DFT results

Calculations on N_O at the 180° (11-20) DW in R3c-LiNbO3 (the Y wall, charge -1, defect at (0.625, 0.875, 0.25) of the non-polar parent's rhombohedral cell, one defect per 82 Å² of wall) with r2SCAN on r2SCAN+rVV10 geometries (remark: not checked against measurements) yield an energy barrier for moving the defect-free domain wall over the same wall area of 0.214 eV.
With PBEsol on r2SCAN+rVV10 geometries, we obtain for Nb in place of Li at the 180° domain wall on (11-20) in R3c LiNbO3 (the Y wall, charge +4, defect at (0.25, 0.25, 0.25) of the non-polar parent's rhombohedral cell, one defect per 82 Å² of wall) (remark: not checked against measurements) an energy barrier for moving the defect-free domain wall over the same wall area of 0.172 eV.
With LDA on r2SCAN+rVV10 geometries, we obtain for Mg_Al at the 180° (21-30) domain wall in wurtzite AlN (an IDB* with a kink every 2½ cells, whose step moves those kinks, charge -1, one defect per 82 Å² of wall) (remark: not checked against measurements) an energy barrier for moving the defect-free domain wall over the same wall area of 0.976 eV.
Calculations on Si_Al at the 180° (10-10) domain wall in wurtzite AlN (the zigzag inversion boundary IDB*, at +2% biaxial strain across the polar axis, charge +1, one defect per 93 Å² of wall, wall moving held flat) with HSE06 on r2SCAN+rVV10 geometries (remark: not checked against measurements) yield an energy barrier for moving the defect-free domain wall over the same wall area of 2.491 eV.